At the optB88-vdW level, orthorhombic Mn2 Pb1 Sc2 Si1 (space group Imma) (remark: doubtful: it includes the strain energy of another functional's geometry) shows an E_mix (ref. ScMnPb and ScMnSi, both P4/nmm) of 112.9 meV per atom.